First-principles data

DD-RSH-CAM gives Re on Ti's site in anatase TiO2 (I41/amd) a distance from the Re atom to its nearest neighbour, O (charge 0) of 1.99 Å, a displacement of the Re atom from the lattice site (charge 0) of 0.00 Å, a distance from the Re atom to its nearest neighbour, O (charge -1) of 1.99 Å and a displacement of the Re atom from the lattice site (charge -1) of 0.02 Å.
r2SCAN gives a Re substitutional on Ta in B-ditantalum pentoxide (#15) a distance from the Re atom to its nearest neighbour, O (charge -3) of 1.97 Å and a displacement of the Re atom from the lattice site (charge -3) of 0.33 Å.